First-principles data

compound; space group; case; functional; remark; work function [eV]
SrZnGa; Imm2; (100) surface, 9.2 Å film; HISS; -; 3.37
NiCoRu2(11-20) surface; P-6m2, No. 187; 3.9 Å thick; r2SCAN; doubtful; 4.31